Calculated properties

We ran rev-vdW-DF2 on the band of the symmetric C-H stretch of CH3 bonded to three Ru (one mode per cell) at the reacting site after the step OMe* → O* + CH3* (earlier: OMe is adsorbed alone) on bare ruthenium (0001) substrate (computational cell 1.0 nm² in area) (remark: the product may have lower forms) and found that its avg. bond length (stretching bonds) is 1.125 Å.

When an additional lanthanum atom in the amorphous Na2Si2O5 matrix (ensemble mean over amorphous models, lowest-energy site in each) is calculated with HSE06 on r²SCAN geometries (remark: not checked against measurements; a learned potential made the glass; a charge between them is left out, as it didn't stay on the guest), the (3+/+) level relative to the valence band maximum is 3.83 eV.

We ran HSE06 on r²SCAN geometries on an In atom (bonded to 5 O at 2.12 to 2.37 Å) in amorphous 3:2:1 indium-gallium-zinc oxide (defect-free quenched configuration #6) (remark: such values missed their lab check, which had only other elements; a learned potential made the glass; the sign means little, as η is near 1) and found that its C_Q(¹¹⁵In) is -178 MHz.

When platinum (Fm-3m, #225) (tensile loading in the [100] direction, uniaxial stress state) is calculated with r2SCAN (remark: a lower, probably false magnetic state was set aside; past the first instability in r2SCAN), the elastic strain energy per atom under a tensile strain of 7.5% is 35.5 meV/atom, the elastic strain energy per atom under a tensile strain of 10% is 62.3 meV/atom, the elastic strain energy per atom under a tensile strain of 12.5% is 96.7 meV/atom, the elastic strain energy per atom under a tensile strain of 15% is 138.8 meV/atom, the elastic strain energy per atom under a tensile strain of 17.5% is 187.6 meV/atom and the elastic strain energy per atom under a tensile strain of 20% is 241.4 meV/atom.